[harmonic transition-state theory on optB88-vdW//rev-vdW-DF2] reaction Mo((CH3)3CN)2(N(CH3)2)* → Mo((CH3)3CN)(N(CH3)2)* + (CH3)3CN* on Si-terminated Mo3Si(110) (remark: the same calculation in rev-vdW-DF2 missed its lab check on barriers): log10 of the forward rate constant in s⁻¹ at 200 °C = 3.4, log10 of the forward rate constant in s⁻¹ at 300 °C = 5.0, log10 of the forward rate constant in s⁻¹ at 400 °C = 6.1, log10 of the site-normalized backward rate constant in s⁻¹ at unit coverages, 300 °C = -0.5
[harmonic transition-state theory on RPBE//rev-vdW-DF2] the reaction SiCl* → Cl* + Si* on Ni/Si-terminated NiSi(111): log10 of the forward rate constant in s⁻¹ at 200 °C = 4.2, log10 of the forward rate constant in s⁻¹ at 300 °C = 5.6, log10 of the forward rate constant in s⁻¹ at 400 °C = 6.6, log10 of the site-normalized backward rate constant in s⁻¹ at unit coverages, 300 °C = 2.8
[harmonic transition-state theory on optB88-vdW//rev-vdW-DF2] reaction Mo((CH3)3CN)(NH3)* → Mo((CH3)3CNH)(NH2)* on Mo/N-terminated β-Mo2N(001) (remark: the same calculation in rev-vdW-DF2 missed its lab check on barriers): log10 of the forward rate constant in s⁻¹ at 200 °C = -0.2, log10 of the forward rate constant in s⁻¹ at 300 °C = 2.0, log10 of the forward rate constant in s⁻¹ at 400 °C = 3.6
[harmonic transition-state theory on rev-vdW-DF2] surface reaction C2H5_ads → CH3_ads + CH2_ads over Ni(111) (remark: this method missed its lab check on barriers): log10 of the forward rate constant in s⁻¹ at 200 °C = 4.1, log10 of the forward rate constant in s⁻¹ at 300 °C = 5.8, log10 of the forward rate constant in s⁻¹ at 400 °C = 7.0, log10 of the site-normalized backward rate constant in s⁻¹ at unit coverages, 300 °C = 5.2